First-principles data

Within RPBE, La4As3N (space group Pm-3m) (remark: doubtful: the cell and its end members may not have kept one structure) is found to have an energy of mixing from LaN and LaAs in the Fm-3m structure of 241.5 meV/atom.